First-principles data

Formula  Space group  Method  Result
intermetallic CaNb2Ga4  I4/mmm, #139  DFT (r2SCAN)  field gradient Vzz (Ca) 2.64 ×10²¹ V/m²; field gradient's asymmetry (Ca) 0.00; quadrupole coupling size (Ca) 2.60 MHz; highest NQR line (Ca) 0.558 MHz; field gradient Vzz (Nb) -9.75 ×10²¹ V/m²; field gradient's asymmetry (Nb) 0.00
ordered Ba0.5Sr0.5In3  Pmm2, #25  DFT (r2SCAN)  volume 30.4 Å³ per atom